Computed values

LaO6Sr2Ta (space group No. 12) by WC (remark: doubtful: it includes the strain energy of another functional's geometry) → formation energy from the elements -3.14 eV per atom
LiAlS2 (space group I-42d) by r²SCAN+rVV10 → formation energy from the elements -1.53 eV per atom
BaCoOS (space group No. 11) by vdW-DF-C09 (remark: doubtful: it includes the strain energy of another functional's geometry) → formation energy from the elements -1.72 eV per atom
Co8Mo (space group No. 139) by PET-OMat-S (machine-learned potential) → formation energy from the elements 0.06 eV per atom
AsAuBi (space group No. 156) by HSE → formation energy from the elements 0.08 eV per atom
PbCd5Te6 (space group R3) by PBEsol+D3(BJ) → formation energy from the elements -0.16 eV per atom
Al2GeSSe3Sn (space group No. 8) by PET-MAD-S 1.6 (machine-learned potential) → formation energy from the elements -0.67 eV per atom
Au2HgSiSe2Te2 (space group Fmm2) by GGA-PBEsol → formation energy from the elements -0.06 eV per atom